First-principles data

Within r²SCAN+rVV10, a Si atom (bonded to 2 H and 2 N, and to 2 Cu of the surface) of intact adsorbed SiH2(NEt2)2 on pristine Cu(111) (surface coverage 0.67 nm⁻²) is found to have a Si-H bond distance of 1.63 Å, a d<sub>min</sub>(Si–N) of 1.71 Å, a Si-N bond length (max) of 1.79 Å, a distance from Si to the nearest surface Cu atom of 2.34 Å, a longest adsorbate–surface Si–Cu bond of 2.36 Å and a height z (z = 0 at the top heavy atom of the adsorbate-free surface) of 2.0 Å.